We ran LDA on MgZnO2 in P-6m2, No. 187 (-1.5% biaxial strain in (10-10), no Poisson relaxation) and found that its energy relative to the unstrained cell is 6.273 meV/atom and its mean in-plane stress, positive in tension is -5.460 GPa.

We ran PBE on nitratine (NaNO3) in R-3c (-2% biaxial strain in the (0001) plane) and found that its lattice constant a is 5.060 Å, its lattice constant c is 17.43 Å, its density is 2.191 g/cm³, its mean distance to the nearest neighbour is 1.497 Å, its shortest distance from N to its first shell of neighbours is 1.267 Å and its longest distance from N to its first shell of neighbours is 1.267 Å. As measured, unstrained NaNO3 (nitratine, calcite type, R-3c) has a = 5.06, c = 16.81 Å. As measured, unstrained NaNO3 (soda niter, R-3c) has a density of 2.27 g/cm³.